Computed values

According to r²SCAN+rVV10, the reaction O-H* + SiPh(OMe)3 → O-SiPh(OMe)2* + MeOH (SiPh(OMe)3 = trimethoxy(phenyl)silane) on methylated a-SiO₂ slab modeling SiOCH, bearing 2.8 Si-CH₃ groups and 1.4 OH groups per nm² (1.45 nm² of surface per supercell) (remark: one patch of a glass that a learned potential made; the slab may have a lower form) has a Si–O bond length of the newly formed bond in the product of 1.62 Å.
According to r²SCAN+rVV10, the etch step (*Si)2(*SiF)SiF + H2O(g) + H2O(g) → (*Si)2(*SiF)Si(OH) + HF(g) + H2O(g) (H2O replacing F, with a second H2O as the proton's relay) on Si(100)-(2×1), with one F on each dimer atom (1.18 nm² cell) has a new Si-O bond length in the product of 1.65 Å.
At the r²SCAN+rVV10 level, the reaction O-H* + SiMe(NMe2)3 → O-SiMe(NMe2)2* + HNMe2 (SiMe(NMe2)3 = tris(dimethylamino)(methyl)silane) on a-HfO₂ with a surface OH coverage of 6.7 per nm² (1.19 nm² of surface per supercell) (remark: one patch of a glass that a learned potential made) shows a Si–O bond length of the newly formed bond in the product of 1.66 Å.